- RuPt4NiGe4 (Amm2, #38): r²SCAN volume 15.4 Å³ per atom
- CoAl2SO8 (Cmmm, #65): r²SCAN energy of formation -1.92 eV per atom
- TaNb2CN2 (P3m1, #156), in the TaW2CN2 lattice: LDA calculated band gap 0.00 eV
- MnZn7 (R-3m, #166): vdW-DF2 net moment 0.00 μB per atom
- Na3AsS4 (I-42m), on the lattice of Ag3AsS4: r²SCAN calculated smallest direct gap 2.770 eV
- HfZr2NbSe8 (I4/mmm): r²SCAN energy of formation -0.97 eV per atom
- Zr2TiS2Se4 (P3m1, #156), -1% (0001) biaxial strain: rVV10 volume 23.6 Å³ per atom
- K3SbO4 (Imm2): SevenNet-l3i5+D3(BJ) (machine-learned potential) energy of formation -1.59 eV per atom